Computed values

| crystal | system | method | remark | result |
|---|---|---|---|---|
| a-Si₃N₄ with 4.3 NH₂/nm² and 4.3 NH/nm² | dichlorobis(cyclopentadienyl)hafnium adsorbed on a full inhibitor layer of acetylacetone (enol) (bound by Hacac + NH2* → C5H7O2* + NH3; 3.4 per nm²), 10 Pa gas pressure, 1.16 nm² cell | transition-state theory on rev-vdW-DF2//r2SCAN+rVV10 | not checked against measurements; one patch of a glass that a learned potential made; the slab has a lower form; with estimated vibrations | log10 of the fractional coverage of physisorbed or chemisorbed intact molecules in equilibrium with the gas at 250 °C, not counting reactions -8.0 |
| bare W(110) slab | (cyclopentadienyl)tris(dimethylamido)hafnium adsorbed on a full inhibitor layer of aniline (bound by aniline → C6H6N* + ½ H2; 2.0 per nm²), less one molecule per cell,, 10 Pa gas pressure, 1.48 nm² cell | transition-state theory on rev-vdW-DF2//r2SCAN+rVV10 | not checked against measurements; with estimated vibrations | log10 of the fractional coverage of physisorbed or chemisorbed intact molecules in equilibrium with the gas at 250 °C, not counting reactions -0.7 |
| bare Cu(111) slab | MoCl5 adsorbed on a full inhibitor layer of ethanol (bound by EtOH → C2H5O* + ½ H2; 4.7 per nm²), less one molecule per cell,, 10 Pa gas pressure, 1.48 nm² cell | transition-state theory on optB88-vdW//r2SCAN+rVV10 | not checked against measurements; the inhibitors move aside, over an unknown barrier; with estimated vibrations | log10 of the fractional coverage of physisorbed or chemisorbed intact molecules in equilibrium with the gas at 400 °C, not counting reactions 0.0 |
| bare TiN(100) | tricarbonyl(trimethylenemethane)ruthenium adsorbed on a full inhibitor layer of butyltrihydroxysilane (bound by Si(nBu)(OH)3 → SiC4H11O3* + ½ H2; 5.6 per nm²), 1.78 nm² cell, gas at 10 Pa | transition-state theory on r2SCAN+rVV10 | not checked against measurements; its electronic state is in doubt; with estimated vibrations | log10 of the fractional coverage of physisorbed or chemisorbed intact molecules in equilibrium with the gas at 250 °C, not counting reactions -11.0 |
| Si(100) (2×1) reconstructed surface with every dimer atom capped by one H | SiCl4 adsorbed, 10 Pa gas pressure, 1.18 nm² cell | transition-state theory on HSE06-D3(BJ)//r2SCAN+rVV10 | not checked against measurements | log10 of the fractional coverage of physisorbed or chemisorbed intact molecules in equilibrium with the gas at 250 °C, not counting reactions -8.1 |
| a-SiO₂ with a surface OH coverage of 4.1 per nm² | HfCl4 adsorbed on a full inhibitor layer of CF3COOH (bound by CF3COOH + OH* → C2O2F3* + H2O; 3.4 per nm²), less one molecule per cell,, 10 Pa gas pressure, 1.45 nm² cell | transition-state theory on optB88-vdW//r2SCAN+rVV10 | not checked against measurements; one patch of a glass that a learned potential made; the slab has a lower form; with estimated vibrations | log10 of the fractional coverage of physisorbed or chemisorbed intact molecules in equilibrium with the gas at 250 °C, not counting reactions -5.0 |
| a-HfO₂ with a surface OH coverage of 6.7 per nm² | 3-hexyne adsorbed, 10 Pa gas pressure, 1.19 nm² cell | transition-state theory on rev-vdW-DF2//r2SCAN+rVV10 | not checked against measurements; one patch of a glass that a learned potential made | log10 of the fractional coverage of physisorbed or chemisorbed intact molecules in equilibrium with the gas at 250 °C, not counting reactions -6.1 |
| a-Al₂O₃ with a surface OH coverage of 7.2 per nm² | MoCl5 adsorbed on a full inhibitor layer of benzenethiol (bound by PhSH + OH* → C6H5S* + H2O; 2.7 per nm²), 10 Pa gas pressure, 1.11 nm² cell | transition-state theory on HSE06-D3(BJ)//r2SCAN+rVV10 | not checked against measurements; one patch of a glass that a learned potential made; the slab has a lower form; with estimated vibrations | log10 of the fractional coverage of physisorbed or chemisorbed intact molecules in equilibrium with the gas at 400 °C, not counting reactions -2.3 |
| amorphous TiO2 with 4.1 OH per nm² | MoO2Cl2 adsorbed on a full inhibitor layer of acetic acid (bound by AcOH + OH* → C2H3O2* + H2O; 4.1 per nm²), less one molecule per cell,, 1.46 nm² cell, gas at 10 Pa | transition-state theory on HSE06-D3(BJ)//r2SCAN+rVV10 | not checked against measurements; one patch of a glass that a learned potential made; with estimated vibrations | log10 of the fractional coverage of physisorbed or chemisorbed intact molecules in equilibrium with the gas at 400 °C, not counting reactions -5.0 |
| bare Ru(0001) | MoCl5 adsorbed on a full inhibitor layer of butanal (bound by butanal → C4H7O* + ½ H2; 3.8 per nm²), 1.57 nm² cell, gas at 10 Pa | transition-state theory on r2SCAN+rVV10 | not checked against measurements; it binds more strongly between the inhibitors; the adsorbed precursor is ionized, so this holds only at about one per cell; with estimated vibrations | log10 of the fractional coverage of physisorbed or chemisorbed intact molecules in equilibrium with the gas at 400 °C, not counting reactions -2.9 |
| bare NiSi(010), in the setting Pnma, whose b is the shortest axis | HfCl4 adsorbed on a full inhibitor layer of butanethiol (bound by BuSH → C4H9S* + H*; 4.4 per nm²), less one molecule per cell,, 1.13 nm² cell, gas at 10 Pa | transition-state theory on optB88-vdW//r2SCAN+rVV10 | not checked against measurements; the reference layer relaxed to a lower form; the slab has a lower form; with estimated vibrations | log10 of the fractional coverage of physisorbed or chemisorbed intact molecules in equilibrium with the gas at 250 °C, not counting reactions -1.5 |
| bare Mo(110) | bis(ethylbenzene)molybdenum adsorbed on a full inhibitor layer of butanal (bound by butanal → C4H7O* + ½ H2; 5.9 per nm²), less one molecule per cell,, 1.54 nm² cell, gas at 10 Pa | transition-state theory on rev-vdW-DF2//r2SCAN+rVV10 | not checked against measurements; with estimated vibrations | log10 of the fractional coverage of physisorbed or chemisorbed intact molecules in equilibrium with the gas at 250 °C, not counting reactions -10.1 |